{"compound": "Sb-substituted Pbca ZrO2 (antipolar orthorhombic), Sb/(all cations) = 6.25%, compensating O vacancy site fraction = 1.56%", "system": "stress-free, Zr30Sb2O63 SQS supercell, one configuration", "method": "r2SCAN", "remark": "not checked against measurements", "energy relative to the polar orthorhombic Pca2_1 phase [meV per formula unit]": 1.5}
{"compound": "amorphous multicomponent oxide with In, Ga and Zn cations in a mole ratio of 1:2:1", "system": "Ga atom (bonded to 4 O; 3.25 Å from the defect) at an O vacancy (charge 0; the missing O was bonded to 3 Ga; nearest metals Ga at 1.6 Å, Ga at 1.6 Å, Ga at 2.4 Å, Ga at 3.2 Å and Zn at 3.4 Å)", "method": "r2SCAN", "remark": "not checked against measurements; a learned potential made the glass; with the core hole its sign may differ", "initial-state Ga 1s binding energy relative to the average for gallium in the defect-free film [eV]": 0.17, "defect-induced initial-state shift in the Ga 1s binding energy of the same atom [eV]": 0.01}
{"compound": "glassy InGaZnO4", "system": "O atom (neighbours Ga at 1.93 Å (which has 5 O), In at 2.16 Å (6 O), In at 2.20 Å (6 O)), undefected host, quenched structure no. 4, broadening width 1 eV, energies corrected to reproduce the experimental peak in ZnO", "method": "r2SCAN with half a core hole", "remark": "such values missed their lab check; a learned potential made the glass", "oxygen K-edge XAS onset (0.25 Mb cross-section threshold) [eV]": 531.43, "E_centroid (O K-edge XAS, 528–548 eV) [eV]": 538.54, "O K-edge NEXAFS peak position (1st of 3) [eV]": 533.1, "energy of the 2nd of 3 maxima in the oxygen K-edge X-ray absorption spectrum [eV]": 536.9, "O K-edge XANES peak position (peak 3 of 3) [eV]": 541.0}
{"compound": "reaction Mo(CH2CHCH2)Cp(CO)2* → Mo(cyclo[CCHCHCHCH])(CH2CHCH2)(CO)2* + H* on Mo(110) precovered with 1.1 (Cp) per nm²", "system": "surface cell area 1.75 nm²", "method": "RPBE//rev-vdW-DF2", "remark": "it may split as it lands", "energy barrier for the surface reaction from the adsorbed initial state [eV]": 1.20}
{"compound": "gas-phase reaction GeF3 → GeF2 + F", "method": "CCSD(T)//PBE0-D3(BJ)", "reaction enthalpy for bond cleavage at 298 K [kJ mol⁻¹]": 268.6}
{"compound": "gas-phase ion-pair formation e⁻ + GaCl2(Me-amd) → GaCl2⁻ + Me-amd⁺ (rearranged) + e⁻", "system": "Me-amd: N,N'-dimethylacetamidinato", "method": "B2GP-PLYP-D3(BJ)//ωB97X-D3(BJ)", "remark": "not checked against measurements", "0 K thermochemical threshold energy [eV]": 9.40}
{"compound": "clean (-111) surface of HfO2 in the monoclinic phase", "system": "band of the Mo-Cl stretch of Cl bonded to Mo (one mode per cell) at the reacting site after the step MoO2Cl2 → MoO2Cl* + Cl*, cell area 1.3 nm²", "method": "rev-vdW-DF2", "remark": "not checked against measurements; the product may have lower forms", "IIR per cell (E ⊥ surface) [km/mol]": 31}
{"compound": "NiSi", "space_group": "Pnma", "system": "freestanding 0.77-nm-thick (100)-oriented thin film, 12 atomic layers, Si termination top and bottom, bulk-truncated d12(Si–Ni) = 0.87 Å, ordered O adatoms (5.4 nm⁻²) on the top face only", "method": "PBEsol on rescaled r2SCAN geometries", "N(EF) per atom of the conductor [states/(eV atom)]": 0.411}
{"compound": "ion-pair production in the gas phase (e + CH2=CHCN → CH2CCN⁺ + H⁻ + e)", "system": "parent molecule: acrylonitrile", "method": "PBE0-D3(BJ)//ωB97X-D3(BJ)", "remark": "not checked against measurements", "0 K thermochemical threshold energy [eV]": 13.06}
{"compound": "a free-standing (100) film of 8 cation layers cut from rock salt (Fm-3m) MgO", "system": "2×2 cell, with 2 HCl taken up on each face per 35 Å² cell", "method": "r2SCAN+rVV10", "remark": "not checked against measurements; sensitive to the arrangement of H", "ECN of cation layer 7 from the higher-vacuum-level face": 5.9, "ECN of cation layer 8 from the higher-vacuum-level face": 5.3}
{"compound": "clean Si(001)-(2×1) with one P atom in the nearest equivalent top-layer site not bonded to the reaction site", "system": "reaction PH3(g) → PH2* + H* (dissociative adsorption) at the two atoms of one dimer (bare Si and bare Si), 2.36 nm² surface cell", "method": "RPBE//r2SCAN+rVV10", "remark": "not checked against measurements", "reaction energy relative to the separated reactants [eV]": -1.82}
{"compound": "antiparallel bilayer of BN sliding from Ab Ba to Ab Cb stacking", "system": "anion positions in capital letters, lowest atomic plane first", "method": "r2SCAN+rVV10", "remark": "not checked against measurements", "interlayer binding energy (in Ab Ba stacking) [meV/Å²]": 19.58, "sliding barrier (out of Ab Ba stacking) [meV per unit cell]": 5.71, "sliding barrier per area (out of Ab Ba stacking) [meV/Å²]": 1.056, "sliding barrier (out of Ab Cb stacking) [meV per unit cell]": 1.80, "peak interlayer shear stress (out of Ab Ba stacking) [MPa]": 309}
{"compound": "gas-phase ligand exchange between SnCl2 and AlH3 to form SnHCl and AlH2Cl", "method": "PW6B95-D3(BJ)//ωB97X-D3(BJ)", "remark": "not checked against measurements", "heat of reaction ΔH at 298 K [kJ mol⁻¹]": -11.0}
{"compound": "gas-phase dissociation nBu → 1-C4H8 + H", "system": "parent molecule: butyl radical", "method": "CCSD(T)//ωB97X-D3(BJ)", "remark": "not checked against measurements", "bond dissociation energy at 0 K [eV]": 1.39}
{"compound": "reactant complex of the gas-phase ligand exchange Sc(MeCp)3 + AlH3 → ScH(MeCp)2 + AlH2(MeCp)", "system": "multiplicity = 1", "method": "ωB97M-V//ωB97X-D3(BJ)", "remark": "not checked against measurements", "ΔH_298 with respect to the isolated reactants [kJ mol⁻¹]": -73.0}
{"compound": "reaction Ru(tmm)(CO)* → Ru(CO)* + tmm* on Al-terminated RuAl(100)", "system": "tmm: trimethylenemethane", "method": "RPBE//rev-vdW-DF2", "remark": "this method puts whole depositions too far uphill", "reaction energy at infinite separation of the adsorbed species [eV]": -0.15}